Calculations on LaFe [Fmmm] with r2SCAN+rVV10 yield a computed E_g of 0.00 eV.